Calculations on an ordered monolayer of the phosphonic acid C12H27O3P (R-PO(OH)2 → RPO3H* + ½ H2, R = dodecyl) on clean palladium (111) surface (5.09 molecules per nm², 1 per cell) with optB88-vdW on rev-vdW-DF2 geometries (remark: this kind of calculation missed its lab check; r2SCAN+rVV10's magnetism here may be an artefact; such changes were mostly too negative; noisy by about 0.05 eV) yield a ΔWF upon coating of -1.67 eV.
Calculations on the reaction Al(N(CH3)2)2(Me-amd)* → Al(N(CH3)2)2* + Me-amd* on Al-terminated NiAl(100) (Me-amd: N,N'-dimethylacetamidinate) with r2SCAN+rVV10//rev-vdW-DF2 (remark: the same calculation in rev-vdW-DF2 missed its lab check; the barrier may be far too high, as the path may not begin at the reactant's lowest pose) yield an activation energy from the adsorbed reactant of 0.82 eV and an ETS relative to the gas-phase reactant of -3.55 eV.